{"compound": "CrGaNbVO₈", "space_group": "Cm", "method": "B3PW91", "remark": "doubtful: it includes the strain energy of another functional's geometry", "CrGaV₂O₈–CrGaNb₂O₈ mixing energy (C2/m endmembers as reference) [meV/atom]": 9.445}